Within N12, tetragonal Ag9 Cu1 (P4/m) (remark: doubtful: it includes the strain energy of another functional's geometry) is found to have an energy of formation of 0.03 eV/atom.
trigonal Cd2 Mg3 Pd4 (P-3m1) (at the lattice parameters of Mg3Pd4In2) was studied in HSEsol, where its calculated band gap equals 0.00 eV.